DFT results

Formula & Case & Theory & Remark & Result \\
\hline
SiBrI3 adsorbed on Si-terminated tetragonal MoSi2(112) & - & rev-vdW-DF2 & - & shortest bond from adsorbate I to surface Si 3.00 Å; Br-Si bond length within the adsorbate 2.23 Å; longest Si-I bond length within the adsorbate 2.54 Å \\
cyclo[CH(SiI)CHCHCHCH] on Si-terminated IrSi(011) (axes b < a < c) & - & rev-vdW-DF2 & - & shortest bond from adsorbate I to surface Si 2.83 Å; shortest bond from adsorbate Si to surface Ir 2.32 Å; shortest bond from adsorbate C to surface Ir 2.17 Å; shortest bond from adsorbate C to surface Si 1.93 Å; I-Si bond length within the adsorbate 2.64 Å; Si-C bond length within the adsorbate 1.91 Å \\
atomic I adsorbed on Si-terminated CoSi2(111) precovered with 6.3 I per nm² & supercell area of 1.12 nm² & rev-vdW-DF2 & - & shortest bond from adsorbate I to surface Si 2.60 Å; shortest bond from adsorbate I to surface Co 2.70 Å \\
atomic I adsorbed on Si-terminated C54-TiSi2(111) precovered with 8.8 Br per nm² & supercell area of 1.36 nm² & rev-vdW-DF2 & the surface itself rearranges; the layer has a lower arrangement that the search missed; the search may have missed a lower arrangement of the layer; may include a further rebuilding of the surface; the layer is metastable & shortest bond from adsorbate I to surface Si 2.52 Å \\
TiI₄ on an unpassivated Si(100) wafer surface, p(2×2) with buckled dimers & intact molecule, surface coverage 0.85 nm^-2 & r2SCAN+rVV10 & at best metastable, as a reacted form is lower in r2SCAN+rVV10 & shortest bond from adsorbate I to surface Si 2.61 Å; shortest bond from adsorbate Ti to surface Si 2.54 Å; largest change in I-Ti bond length on adsorption 0.408 Å \\